{"compound": "Au(100)/Ge(111) junction, lattice match 4", "method": "r2SCAN+rVV10", "remark": "this method failed a lab check: work of separation", "ideal work of separation (W_sep) [J/m2]": 2.23}
{"compound": "In(110)/TiSe(10-10) junction", "method": "r2SCAN+rVV10", "ideal work of separation (W_sep) [J/m2]": 0.951, "shortest nearest-neighbour distance across the interface [Å]": 2.96, "contact potential Vc [eV]": 0.152}